Calculated properties

CdBiO2Br(010) (space group P2_1/m, monoclinic), 4.2 Å film; PBE+D3(BJ); ionization potential (IP): 6.62 eV
Al3PAsSb(11-20) (space group P3m1, trigonal), 8.2 Å film; PBE; ionization potential (IP): 5.15 eV
HfPtS4 (space group P2/m), sheet, 2 layers; HSE06@PBE; ionization potential (IP): 6.55 eV
ScAuGe(11-20) (space group P6_3mc, hexagonal), 8.7 Å film; PBEsol; ionization potential (IP): 4.20 eV
CdGeI4 (space group Pm, monoclinic), 2D sheet, 2 layers; PBE+D3(BJ); ionization potential (IP): 5.85 eV
NaHFCl (space group R3m), (11-20) surface, 6.1 Å film; PBE; ionization potential (IP): 6.80 eV
cubic aluminium phosphide(110), 11.6 Å film; HSE06; ionization potential (IP): 6.27 eV
CdScInO4(11-20) (space group R3m, rhombohedral), 7.0 Å film; r2SCAN; ionization potential (IP): 5.81 eV
BiSbSeTe2 (space group R3m), sheet, 1 layer; r2SCAN+D3(BJ) (remark: doubtful); ionization potential (IP): 5.40 eV
LaLuN2(110) (space group P4/mmm, tetragonal), 5.0 Å film; LDA; ionization potential (IP): 2.55 eV
rock-salt SrTe (space group Fm-3m), (110) surface, 14.0 Å film; PBE; ionization potential (IP): 3.64 eV
Al3GaTe2Se2, sheet; vdW-DF2 (remark: doubtful); ionization potential (IP): 5.15 eV